Calculated properties

Task: estimate the WC result for trigonal In$_2$F (P$\bar{3}$m1, #164).
Answer: density of states within about 0.2 eV of the Fermi level 0.315 states/eV per atom and mean Fermi velocity 9.650 10⁵ m/s

Q: What does r²SCAN give for rhombohedral Y$_3$InN$_4$ (R$\bar{3}$m, #166)?
A: The calculated band gap is 1.34 eV.

Task: estimate the PBE result for beta-GaAlO$_3$.
Answer: hole mass (harmonic mean over directions) 4.308 m_e

Task: estimate the PBE+D3(BJ) result for monoclinic BiSbSeTe$_2$ (C2/m, #12) (-1.5% isotropic strain within the (100) plane).
Answer: volume 30.2 Å³/atom

Q: What does PBEsol give for orthorhombic SnSiO$_4$ (Cmmm, #65)?
A: The hole mass (harmonic mean over directions) is 1.338 m_e.

Q: What does PBE give for alpha′-Ag$_3$In (Pm$\bar{3}$m, #221) (+1.6% isotropic strain within the (111) plane) (remark: without LO-TO splitting)?
A: The highest zone-center phonon is 139 cm-1.

Task: estimate the PBE result for orthorhombic Sc$_3$NiC$_4$ (Immm, #71).
Answer: volume 11.2 Å³/atom

Task: estimate the MACE-MPA-0 (machine-learned potential) result for tetragonal Cd$_4$GeS$_3$Te$_2$ (I4mm, #107).
Answer: lowest optical phonon at the zone centre (negative if imaginary) -121.7 cm⁻¹

Q: What does PBE+D3(BJ) give for orthorhombic PbTiCSn (Pmm2, #25)?
A: The density is 7.383 g/cm³, the mean distance to the nearest neighbour is 2.271 Å, the lattice constant a is 3.480 Å, the lattice constant b is 3.520 Å, the lattice constant c is 7.083 Å and the mean distance from the Ti site to its 2 nearest neighbours is 2.002 Å.

Task: estimate the WC result for orthorhombic FePtPdNi (Pmmm, #47).
Answer: density of states within about 0.2 eV of the Fermi level 0.863 states/eV per atom, mean Fermi velocity 3.227 10⁵ m/s, spin polarisation near the Fermi level -53.96 % and largest spin moment on one atom 3.206 μB

Q: What does PET-OMat-S (machine-learned potential) give for an ultrathin sheet of GeBiSbTe4 (-2% in-plane uniaxial strain perpendicular to the shortest lattice vector)?
A: The energy relative to the unstrained cell is 1.380 meV/atom and the uniaxial stress, positive in tension is -0.970 N/m.

Q: What does PBEsol give for trigonal Cd$_2$SSe (P3m1, #156) (-0.75% [0001] uniaxial strain)?
A: The volume is 26.2 Å³/atom.

Task: estimate the r²SCAN result for monoclinic NaScZn$_4$As$_4$ (P2/m, #10) (remark: doubtful: the gap is so narrow that the bands may be inverted).
Answer: electron effective mass 0.33 m_e

Q: What does PET-OMat-S (machine-learned potential) give for monoclinic Nb$_4$SbAsBi$_2$ (Pc, #7)?
A: The volume is 21.6 Å³/atom.

Q: What does PBEsol give for cubic AuIn$_3$ (Pm$\bar{3}$n, #223) (remark: without LO-TO splitting)?
A: The highest zone-center phonon is 192 cm-1.

Q: What does PBE give for CrSi2 (P6422) (-2.25% biaxial strain in the (0001) plane, other dimensions held)?
A: The lowest optical phonon at the zone centre (negative if imaginary) is 207.4 cm⁻¹.

Task: estimate the PW91 result for BaCoPdAs2 (I-4m2) (remark: not the ground state; doubtful: it includes the strain energy of another functional's geometry).
Answer: formation energy -0.60 eV/atom

Q: What does PET-MAD-S 1.6 (machine-learned potential) give for Ni2NBr (P3m1) (at 10 GPa)?
A: The volume is 13.0 Å³/atom.

Q: What does AM05 give for cubic Bi$_2$Pb$_2$O$_7$ (Fd$\bar{3}$m, #227) (remark: doubtful: the average over energy may be far from the value at the Fermi level itself, and can even change the other way)?
A: The density of states within about 0.4 eV of the Fermi level is 0.334 states/eV per atom.

Q: What does r²SCAN give for TiO$_2$(B) (-3% [010] uniaxial strain) (remark: doubtful)?
A: The hole mass (harmonic mean over directions) is 3.004 m_e.
In the lab, unstrained TiO2 (anatase, I41/amd) shows a hole mass of 0.8 m_e (298 K).

Q: What does PBE give for monoclinic OsFeNi$_6$ (C2/m, #12) (+3% isotropic strain within the (001) plane)?
A: The volume is 11.8 Å³/atom.

Task: estimate the rev-vdW-DF2 result for trigonal Ge$_2$SbGaTe$_5$ (P3m1, #156) (+2% isotropic strain within the (0001) plane).
Answer: strain normal to the (0001) plane -2.404 %

Task: estimate the PBEsol result for cubic PtFeNi$_6$ (Fm$\bar{3}$m, #225) (+0.75% isotropic strain within the (001) plane).
Answer: density 11.13 g/cm³, mean distance to the nearest neighbour 2.508 Å, shortest distance from Ni to its first shell of neighbours 2.508 Å, longest distance from Ni to its first shell of neighbours 2.529 Å and strain normal to the (001) plane -0.892 %

Q: What does HSE06@PBE give for CsLuC2O6 (C2/c) (at 5 GPa)?
A: The calculated band gap is 6.64 eV.